Calculated properties

* InCrS3 (Cmc21), sheet, 1 layer: PBEsol+SOC largest on-site spin moment 2.902 Bohr magnetons, largest single-atom μ_orb (magnitude) 0.022 Bohr magnetons
* tetragonal NpLi4O5 (I4/m, tetragonal): PBEsol+U+D4 largest on-site spin moment 0.984 Bohr magnetons